crystal  space group  case  method  remark  result
the reactant complex of the gas-phase ligand exchange Rh(CH3)2Cl + Al(CH3)3 → Rh(CH3)3 + Al(CH3)2Cl  -  singlet  ωB97M-V//ωB97X-D3(BJ)  not checked against measurements  enthalpy at 298 K relative to the separated reactants -111.2 kJ/mol
rock-salt magnesium oxide  -  boron-nitrogen pair (B_Mg–N_O), q = -2  DFT (r2SCAN)  -  Bader charge of O (one atom 3.8 Å from the defect's centre) -1.65 e; Bader charge of Mg (mean over 3 atoms 4.5 Å from the defect's centre) 1.65 e
Si0.5Ge0.5(100)-(2×1), with one Cl on each dimer atom  -  F atom (bonded to Si of the surface; F-surface Si 1.63 Å) of reacted F2 (split into 2 × F (on Si)), coverage 0.82 per nm²  PBEsol ΔSCF on r²SCAN+rVV10 geometries  one random arrangement of the alloy; other products may be lower  core-level F 1s binding energy (from the vacuum level of the adsorbate-free surface, calibrated to one measured line) 691.39 eV
cubic ordered Ga0.75Al0.25P  No. 215  germanium dopant on a phosphorus site (Ge_P), alloy with ordered site occupancies  r²SCAN with HSE06 band edges  this method missed its lab check  transition level above valence band (+1/0) 0.21 eV; transition level below conduction band (+1/0) 2.08 eV; transition level above valence band (0/-1) 0.54 eV; transition level below conduction band (0/-1) 1.75 eV
hexagonal vanadium aluminum carbide  No. 194  B bound to the C vacancy  DFT (r2SCAN)  not checked against measurements  log10 of the vacancies per host atom needed to trap half of the B (100 °C) -49.8; log10 of the vacancies per host atom needed to trap half of the B (400 °C) -27.5; log10 of the vacancies per host atom needed to trap half of the B (800 °C) -17.1
F–Si(100)(2×1) with one Si–F bond per dimer atom  -  reacted Si2H6 (split into H4Si (with no bond to the surface) and FH2Si (with F from the slab, on Si)), surface coverage 0.85 nm⁻²  r²SCAN on r²SCAN+rVV10 geometries  other products may be lower  shift of the vacuum level by the adsorbate (relative to the adsorbate-free surface) -0.59 eV
cubic germanium  No. 227  He on an interstitial site at the Shockley partial with a 90° angle between Burgers vector and dislocation line, Burgers vector 1/6⟨112⟩, line along ⟨110⟩, glide plane (111), core structure: glide set, with the single-period reconstruction, one defect per 16.1 Å of line  dielectric-dependent r²SCAN hybrid on r²SCAN geometries  the same calculation in r2SCAN missed its lab check in Si; the clean core has a lower form, which was corrected for; an electronic state is unsure  binding energy to the dislocation (positive if they attract, charge 0) 0.32 eV
a single N adatom on bare RuO2(110)  -  -  r²SCAN+rVV10  not checked against measurements; the adatom is metastable, as it's lower once it enters or rearranges the surface; the slab's magnetism may be an artefact  adsorption energy from the free atom (negative if bound) -3.700 eV
dangling bond on Si bonded to two C and one O, near the interface between SiO2 and the underlying 3C-SiC(001)  -  0.7 Å into the 3C-SiC from interface 1  HISS  one site in one model; shallow levels aren't counted  stable charge with the Fermi level at the VBM of 3C-SiC 1 e; stable charge with the Fermi level at the CBM of 3C-SiC 0.00 e
bare (111)-oriented silver surface  -  ordered monolayer of the phosphonic acid C2H7O3P (R-PO(OH)2 → RPO3H* + ½ H2, R = ethyl), surface density 3.47 molecules per nm², 1 in each cell  BEEF-vdW on rev-vdW-DF2 geometries  this kind of calculation missed its lab check; such changes were mostly too negative  change in work function on coating -0.34 eV
hexagonal GaN (P63mc) with Sc substituting for 2.78% of the Ga atoms (1.2×10²¹ cm⁻³)  -  non-SOC calculation, ordered array of neutral impurities, host at its undoped r2SCAN lattice constants  DFT (r2SCAN)  not checked against measurements  shift of the valence band edge on doping (aligned at the host's cores) -0.050 eV; spectral weight kept by the valence band edge 97 %; share of the valence band edge on Sc 0.8 %; shift of the conduction band edge on doping (aligned at the host's cores) 0.060 eV; spectral weight kept by the conduction band edge 98 %; share of the conduction band edge on Sc 0.4 %
O vacancy with added F near the interface of amorphous Al2O3 on β-Ga2O3(-201)  -  in the amorphous Al2O3, 5.0 Å away from interface 1  hybrid DFT (HSE06)  one site in one model  net spin moment (charge state +1) 0.00 μB; length of the F atom's shortest bond, to Al (charge state +1) 1.851 Å; intrinsic atomic orbital (IAO) charge of the F atom (charge state +1) -0.50 e
aqueous-phase Si–H scission by OH⁻ in the SiH(SiH3)F-H cluster model of Si  -  with 3 extra explicit water molecules and 1 M etchant, via an associative route other than the lowest route identified  ωB97M-V/C-PCM//B3LYP-D4  this method missed its lab check; rough, as a constrained structure stands in for a saddle  Gibbs energy barrier at 25 °C (largest rise from the reactants or any minimum reached first) 49.9 kJ/mol
gaseous RuMe4  -  name: tetramethylruthenium  binary-encounter-Bethe (BEB) theory on Hartree-Fock orbitals with an ωB97M-V threshold  not checked against measurements  electron-impact ionization rate coefficient (Maxwellian electrons, kT = 2 eV) 9.5e-16 m³/s; electron-impact ionization rate coefficient (Maxwellian electrons, kT = 3 eV) 5.6e-15 m³/s; electron-impact ionization rate coefficient (Maxwellian electrons, kT = 5 eV) 3e-14 m³/s; electron-impact ionization rate coefficient (Maxwellian electrons, kT = 10 eV) 1.4e-13 m³/s
A-type lanthanum oxide  -  aluminum-aluminum pair (Al_La–Al_La), charge 0, atom: Al with 4 O at 1.77 to 1.86 Å and 1 Al at 2.65 Å, part of the defect  r²SCAN ΔSCF  such values missed their lab check, which had only other elements  core-level Al 2p binding-energy shift (relative to Al on La's site at charge 0) 0.37 eV; initial-state part of the Al 2p shift (relative to Al on La's site at charge 0) 0.32 eV; final-state (screening) part of the Al 2p shift (relative to Al on La's site at charge 0) 0.05 eV
combined attack of HF and H3O⁺ on a MoO2(OH)-OMoO2OH cluster representing MoO3 with Mo–O bond rupture in aqueous medium  -  3 more waters included explicitly, 1 mol dm⁻³ etchant with its components already associated, metal first takes up the new ligand  ωB97M-V/C-PCM//B3LYP-D4  this method missed its lab check; rough, as its top isn't a saddle; the metal has fewer neighbors than in many solids, so may react far more easily than its film; the metal may hold too few waters; ωB97M-V's barriers on metals are below measured ones; forms with a further bridge, which can be much lower, were left out  Gibbs energy barrier at 25 °C (largest rise from the reactants or any minimum reached first) 50.8 kJ/mol; log10 of the Eyring rate per bond in s⁻¹ (25 °C, 1 mol/L of preassociated etchant) 3.9